Q: What does CCSD(T)//ωB97X-D3(BJ) give for the gas-phase protolysis MoCp(CO)2(NO) + HI → MoI(CO)2(NO) + CpH (remark: the same calculation in ωB97M-V missed its lab check on transition metals' reaction enthalpies)?
A: The ΔH<sub>r</sub>(T = 298 K) is 101.9 kJ/mol.

Q: What does B3LYP-D4/C-PCM with no outer waters give for [Fe(CN)<sub>3</sub>(H<sub>2</sub>O)<sub>3</sub>] in water (octahedral, doublet, ligand bound by 3 C; ligand, in any protonation state: cyanide)?
A: The distance from Fe to the nearest C donor atom of the ligand is 1.912 Å, the longest bond length from Fe to the ligand's C is 1.918 Å, the shortest iron–water bond length is 2.011 Å and the length of the longest iron–water bond is 2.019 Å.

Q: What does ωB97M-V//ωB97X-D3(BJ) give for gaseous GaCl2(NMe2) (name: dichloro(dimethylamido)gallium)?
A: The ΔE for cation relaxation from the neutral equilibrium structure is -0.40 eV.

Task: estimate the r²SCAN + SOC + Boltzmann transport with a constant mean free path result for hexagonal Zr<sub>5</sub>Sb<sub>3</sub>As (P6<sub>3</sub>/mcm) (r2SCAN-relaxed structure) (remark: the same calculation in r2SCAN missed its lab check).
Answer: apparent carrier conc. n<sub>Hall</sub> at 295 K (from magnitude of avg. R<sub>H</sub>) 1.60 ×10²² cm⁻³ and Hall mobility at 295 K normalized to a 1 nm mean free path 2.02 cm²/Vs